When Mn6S4SeTe (Cm) is calculated with BEEF-vdW (remark: not the ground state), the density of states within about 0.4 eV of the Fermi level is 0.419 states/eV per atom, the spin polarisation near the Fermi level is -65.34 % and the largest spin moment on one atom is 4.422 μB.
We ran r2SCAN on cubic PuIn3 (Pm-3m) and found that its density of states within about 0.4 eV of the Fermi level is 1.602 states/eV per atom.